First-principles data

r²SCAN predicts that TaP (tantalum phosphide) in I4_1md (under uniaxial strain of -2.4% in the [001] direction) has a lowest optical-branch frequency at the BZ center (negative for an imaginary mode) of 144.3 cm^-1. PET-OMAD-S (machine-learned potential) gives InGaTe5 in I-4 a formation energy of -0.20 eV/atom. vdW-DF-cx predicts that VWS4 in Amm2 has a N(E) within ~0.2 eV of E_F of 0.437 states/eV per atom, a degree of spin polarisation around E_F of -20.39 % and a maximum site-projected spin moment of 0.410 Bohr magnetons. SG4 gives TaNb2Pt3 in P4/mmm a lowest optical-branch frequency at the BZ center (negative for an imaginary mode) of 74.94 cm^-1. HSE06 predicts that Y2TiInN in P4/mmm has a magnetization M of 0.38 μ_B/atom. TASK gives NaScTe2 in P-3m1 a calculated minimum direct band gap of 1.971 eV. r²SCAN gives CaNb2O6 (calcium metaniobate) in C2/m a formation energy of -3.17 eV/atom. Measurements on CaNb2O6 (Pbcn) find a formation enthalpy of -2675.2 kJ/mol (298 K). r²SCAN gives Cd2ZnSe2Te in I-4m2 a highest phonon frequency at q = 0 for the cell used in the calculation of 192.3 cm^-1.